Computed values

With HSE06 hybrid DFT, we obtain for C on O's site next to Sc on Hf's site in HfZrO4 (Pc) (polar orthorhombic phase, Hf and Zr in alternate (001) planes, charge 0, spin 1/2, on the O site with 2 Hf and 1 Zr at a mean 2.11 Å, about C1 symmetry, nucleus: Sc with 6 O at 2.03 to 2.28 Å and 1 C at 2.26 Å, part of the defect, 2.26 Å from the atom with the most spin) (remark: transition-metal guests' couplings missed their lab check; this charge is never the stable one) a ⁴⁵Sc hyperfine tensor eigenvalue closest to zero of -2.56 MHz, a middle-magnitude principal ⁴⁵Sc HFCC of -10.6 MHz, a largest-magnitude principal ⁴⁵Sc HFCC of -12.6 MHz and a ⁴⁵Sc contact hyperfine coupling due to core spin polarization of -1.03 MHz.

With HSE06 hybrid DFT, we obtain for substitutional Sc on the Hf site in polar orthorhombic HfO2 (No. 29) (charge +1, spin 1, about C1 symmetry, nucleus: Sc with 7 O at 2.08 to 2.28 Å, part of the defect, 2.15 Å from the atom with the most spin) (remark: transition-metal guests' couplings missed their lab check; a lower, rearranged state exists; the electron may be partly the host's own) a ⁴⁵Sc hyperfine tensor eigenvalue closest to zero of -11.1 MHz, a middle-magnitude principal ⁴⁵Sc HFCC of -11.9 MHz, a largest-magnitude principal ⁴⁵Sc HFCC of -12.5 MHz and a ⁴⁵Sc contact hyperfine coupling due to core spin polarization of 1.27 MHz.